Crystal, System, Theory, Remark, log10 of the Ru(0001)/TiO2 uptake rate ratio at 150 °C, log10 of the Ru(0001)/TiO2 uptake rate ratio at 250 °C
bare Ru(0001) versus amorphous TiO2 with 4.1 OH per nm², "initial uptake of tricarbonyl(trimethylenemethane)ruthenium with no inhibitor, precursor at 10 Pa", transition-state theory on rev-vdW-DF2//r2SCAN+rVV10 (no better than guessing on published processes), "this method missed its lab check on sticking probabilities; first steps on ideal surfaces, not a film's selectivity; one patch of a glass that a learned potential made; this approach missed its lab check on selectivity; uptake on Ru(0001) may be too high", 9.9, 9.5